Calculated properties

At the B3LYP-D4/C-PCM with no outer waters level, aqueous [Ru(NH3)5(H2O)]²⁺ (octahedral, singlet) shows a harmonic wavenumber of the highest-frequency mode of 3815 cm^-1. According to B3LYP-D4/C-PCM with no outer waters, the aqueous species Ce(C2H4NO2)2(H2O)5⁺ (tricapped trigonal prismatic, doublet, ligand bound by 2 amine N and 2 carboxyl O; ligand, in any protonation state: glycinate) has a harmonic wavenumber of the highest-frequency mode of 3843 cm^-1.